{"formula": "hafnium zirconate", "sg": "Pc", "case": "Si(Hf)–F(O) center, polar ortho. phase, Hf and Zr (001) planes stacked alternately, O site of coordination number 4, net charge -1, C1 defect symmetry", "xc": "HSE06 at r2SCAN's lattice", "average distance between the defect Si atom and 2 neighboring O atoms [Å]": 1.768, "d(F–Hf) at the defect [Å]": 2.121}